First-principles data

| compound | symmetry | system | theory | remark | result |
|---|---|---|---|---|---|
| gaseous GeCl(OH)2⁻ | - | singlet, anion of: chlorodihydroxogermanium | ωB97X-D3(BJ) | - | Hirshfeld charge on the Ge atom 0.09 e; Hirshfeld charge on the Cl atom -0.45 e; least positive Hirshfeld charge on one hydroxo ligand -0.33 e; most positive Hirshfeld charge on one hydroxo ligand -0.31 e |
| gas-phase dissociative electron attachment e⁻ + P(OMe)2 → P(OMe)⁻ + OCH3 | - | - | CCSD(T)//ωB97X-D3(BJ) | not checked against measurements | thermochemical threshold energy at 0 K 2.93 eV |
| amorphous SiO2 surface bearing 4.1 OH groups per nm² | - | reaction O-H* + Hf(OtBu)4 → O-Hf(OtBu)3* + tBuOH (Hf(OtBu)4 = tetrakis(tert-butoxo)hafnium) at a full inhibitor layer of acetic acid (bound by AcOH + OH* → C2H3O2* + H2O; 3.4 per nm²), 1.45 nm² supercell | r2SCAN+rVV10 | not checked against measurements; an unconfirmed saddle; one patch of a glass that a learned potential made; the slab has a lower form | transition-state energy (relative to the separated reactants) -0.45 eV; activation barrier (from the adsorbed state) 0.77 eV |
| fourth transition state in the aqueous cleavage of the Si-N bond of Si(NH2)(OH)2-N(SiH3)2 (a cluster model of silicon nitride) by HF | - | 3 further explicit waters, etchant at 1 mol/L, associative path; at this point: Si-N breaks | ωB97M-V/SMD//B3LYP-D4 | - | Si-N Wiberg bond order (bond to the leaving group) 0.23; intrinsic atomic orbital charge on the central Si 1.87 e; intrinsic atomic orbital charge on the leaving N -1.13 e |
| manganese–zirconium neutral-atom pair in isolation | - | pair energy minus the sum of the isolated-atom energies, lowest state found | scalar-relativistic PBE0 | not checked against measurements | interaction energy (0.6 Å apart) 922.5 eV; interaction energy (0.7 Å apart) 526.8 eV; interaction energy (0.8 Å apart) 293.0 eV; interaction energy (0.9 Å apart) 166.5 eV; interaction energy (1 Å apart) 96.53 eV; interaction energy (1.1 Å apart) 56.22 eV |
| gaseous CH3CH2CCH | - | N2 bath gas at 100 Pa, reactant at 10 Pa | unimolecular rate theory on CCSD(T)//PBE0-D3(BJ) | the same calculation in ωB97M-V missed its lab check on main-group rates; faster routes may be missing | log10 of an upper bound on the total one-step unimolecular decomposition rate in s⁻¹ (100 °C) -27.4; log10 of an upper bound on the total one-step unimolecular decomposition rate in s⁻¹ (200 °C) -17.7; log10 of an upper bound on the total one-step unimolecular decomposition rate in s⁻¹ (300 °C) -11.4; log10 of an upper bound on the total one-step unimolecular decomposition rate in s⁻¹ (400 °C) -7.1; temperature at which an upper bound on the total one-step unimolecular decomposition rate reaches 0.01 s⁻¹ 585 °C |
| ruthenium | P63/mmc | Sc replacing Ru at the I2 fault, (0001) plane, | PBEsol on r2SCAN geometries | not checked against measurements | segregation energy (on the site nearest the fault plane, negative if bound) -0.558 eV |
| LuOs2Si2 | I4/mmm | (110) top surface, current in that plane and perpendicular to [1-11], single crystal with fully diffuse surfaces | r2SCAN + a Boltzmann size-effect model | not checked against measurements; its bulk resistivity comes from a calculation that missed its lab check | thin-film resistivity at 295 K (5 nm thick) 28.5 μΩ cm; thin-film resistivity at 295 K (10 nm thick) 24.5 μΩ cm; thin-film resistivity at 295 K (20 nm thick) 22.4 μΩ cm |
| ruthenium aluminide | Pm-3m | substrate-free layer, 0.75 nm thick, parallel to the (100) plane, ordered array of 5.6 fluorine adatoms per nm² on the upper face of 5 atomic layers ending in aluminum on both sides | RPBE on rescaled r2SCAN geometries | this method missed its lab check on elements' work functions | work function (mean of the top and bottom faces) 4.65 eV |
| dissociation step *CH2CH → *CH2 + *CH on the (111) facet of NiSi terminated by both Ni and Si | - | - | r2SCAN+rVV10//rev-vdW-DF2 | the same calculation in rev-vdW-DF2 missed its lab check; the barrier may be too low, as DFT didn't follow the whole path | activation barrier from the adsorbed reactant 1.98 eV |
| a-Si3N4 with 4.3 F/nm² and 4.3 NH/nm² | - | reaction F* + HfCl4 → Cl* + HfFCl3, 1.16 nm² supercell | rev-vdW-DF2//r2SCAN+rVV10 | not checked against measurements; its edge-sharing tetrahedra may be unusually reactive; one patch of a glass that a learned potential made; the slab has a lower form | reaction energy (from the separated reactants to the adsorbed products) -0.48 eV; reaction energy (from the separated reactants to the separated products) 0.28 eV; desorption energy of the gaseous product 0.76 eV |
| thermal ALD of NbSi2 on Si-terminated NbSi2(10-12) from NbH3Cp2, then SiHCl3, then H2 | - | doses: 10 Pa for 2 s then 100 Pa for 10 s then 100 Pa for 10 s, with 5 s purges | a mean-field microkinetic model on RPBE//rev-vdW-DF2 (worse than guessing on published processes) | this model missed its lab check; the model has no sink for the precursor's carbon, so any that stays limits growth; saturation is unsure, as dense layers rebuild the surface; no growth of NbSi2; that may be false, as this functional puts deposition too far uphill | net Nb growth per cycle (100 °C) 0.00 atoms/nm²; net Si growth per cycle (100 °C) 0.00 atoms/nm²; net Nb growth per cycle (200 °C) 0.00 atoms/nm²; net Si growth per cycle (200 °C) 0.00 atoms/nm² |